multilayer WS2 with 5 layers in AbA-CaC-AbA-CaC-AbA registry, sites lettered from the bottom, anions in capitals
functional: optB86b-vdW
remark: not checked against measurements
valence band maximum with respect to the top-surface vacuum level: -5.354 eV
conduction band edge E_c relative to the vacuum level on the upper side: -4.239 eV

a 5-layer stack of BN in Ab Bc Ca Ac Ba stacking, sites lettered from the bottom, anions in capitals
functional: HSE06 on r2SCAN+rVV10 geometries
remark: not checked against measurements
valence band edge E_v(K) relative to the vacuum above the top surface: -6.506 eV
layer 1 contribution to the VBM (layers counted from the bottom): 100 %
layer 2 contribution to the VBM (layers counted from the bottom): 0.00 %
layer 3 contribution to the VBM (layers counted from the bottom): 0.00 %
layer 4 contribution to the VBM (layers counted from the bottom): 0.00 %
layer 5 contribution to the VBM (layers counted from the bottom): 0.00 %

5-layer stack of MoS2 in AbA BcB CaC BcB CbC stacking, sites lettered from the bottom, anions in capitals
functional: rev-vdW-DF2
remark: not checked against measurements
valence band maximum with respect to the top-surface vacuum level: -5.502 eV
conduction band edge E_c relative to the vacuum level on the upper side: -4.567 eV

few-layer WSe2 (4 layers, stacking order AbA CaC AcA CbC), sites lettered from the bottom, anions in capitals
functional: HSE06 on r2SCAN+rVV10 geometries
remark: not checked against measurements
VBM at Γ relative to the vacuum level above: -5.299 eV
layer 1 contribution to the VBM (layers counted from the bottom): 11 %
layer 2 contribution to the VBM (layers counted from the bottom): 39 %
layer 3 contribution to the VBM (layers counted from the bottom): 39 %
layer 4 contribution to the VBM (layers counted from the bottom): 11 %
CBM energy at 0.53 of the distance from Γ to K, referenced to the top-surface vacuum level: -3.629 eV